First-principles data

Hf-site Ga near the a-HfO2/a-InGa3Zn2O8 interface (distance to interface 1 = 6.1 Å, in a-HfO2, O coordination number 7) was studied in r²SCAN (remark: one site in one model; shallow levels aren't counted; a charge that is stable in HSE06 wasn't tried in r2SCAN), where its equilibrium charge state for E_F = E_VBM of a-InGa3Zn2O8 equals 0.00 e and its equilibrium charge state at E_F = E_C in a-InGa3Zn2O8 equals -1 e.